Formula & Symmetry & Theory & Remark & Result \\
\hline
Zr$_2$V$_4$Zn$_3$N$_3$ & C2/c, #15 & DFT (r2SCAN) & - & electrons per atom (filled shells, Zr 4d) 3.1; band centre from the Fermi level (filled shells, Zr 4d) -2.56 eV; electrons per atom (filled shells, V 3d) 3.8; band centre from the Fermi level (filled shells, V 3d) -2.43 eV; electrons per atom (filled shells, Zn 3d) 9.9; band centre from the Fermi level (filled shells, Zn 3d) -7.26 eV \\
LaIrSb & Pnma, #62 & DFT (r2SCAN) & - & volume 23 Å³/atom \\
La$_6$ZnBi$_2$ & P$\bar{6}$2m, #189 & r2SCAN+rVV10 & metallic, and in good metals electrons carry most of the heat & bulk over shear modulus 2.01; longitudinal sound speed 3.21 km/s; transverse sound speed 1.75 km/s; mean sound speed 1.95 km/s; Debye temperature 180 K; minimum lattice thermal conductivity 0.36 W/(m K) \\
Ta$_2$RhPd & I4/mmm, #139 & DFT (r2SCAN) & - & plasma frequency 6.59 eV; rms Fermi velocity 6.00 ×10⁵ m/s; resistivity times mean free path 7.31 ×10⁻¹⁶ Ω m²; lowest plasma frequency 6.45 eV; highest plasma frequency 6.87 eV; resistivity times mean free path along best axis 6.85 ×10⁻¹⁶ Ω m² \\
BaMn$_2$P$_2$ & I4/mmm, #139 & DFT (r2SCAN) & - & energy of formation -1.1 eV/atom \\
SrIr$_4$Si$_2$ & P4$_2$/mnm, #136 & DFT (r2SCAN) & - & resistivity times mean free path along worst axis 26.8 ×10⁻¹⁶ Ω m² \\
Y$_2$Ni$_3$B$_6$ & Cmmm, #65 & DFT (r2SCAN) & - & elastic constant (C44) 152 GPa; elastic constant (C55) 168 GPa; elastic constant (C66) 147 GPa \\
BaAu$_3$Sn$_4$ & P4/mmm, #123 & DFT (r2SCAN) & - & width of hyperbolic range 0.00 eV; mean interband ε2 from 800 to 2500 nm 33 \\
Sr2TbPaP4 & P2/m & r2SCAN+rVV10 shifted to the HSE06 gap & 4f levels left out & calculated onset above band gap 0.18 eV; onset of direct absorption at 10 per μm 1.54 eV; direct absorption at 589 nm 34 per μm; efficiency of an ideal solar cell 0.5 μm thick by direct absorption 20.4 % \\
Sr2CaCu4O8 & Cmmm & DFT (r2SCAN) & - & electrons per atom (filled shells, Cu 3d) 9.1; band centre from the Fermi level (filled shells, Cu 3d) -3.02 eV; electrons per atom (filled shells, O 2p) 5.2; band centre from the Fermi level (filled shells, O 2p) -3.09 eV \\
Na(O2)4 & R-3m & DFT (r2SCAN) & - & net moment 0.3 μB/atom \\
CaCrP$_4$O$_{12}$ & C2/c, #15 & r2SCAN+U & - & mean Bader charge (Ca) 1.68 e; mean Bader charge (Cr) 1.59 e; mean Bader charge (P) 3.89 e; mean Bader charge (O) -1.57 e \\